Computed values

Within r2SCAN+rVV10, InGaS2 in P2/m, no. 10 is found to have a volume of 22.8 Å3/atom.
La2FeMoO6 in P21/c was studied in r2SCAN+U, where its largest atomic magnetic moment equals 3.96 μB, its μ_0M equals 0.18 T and its energy of the lowest non-ferromagnetic order relative to the ferromagnetic state equals -116 meV per magnetic atom.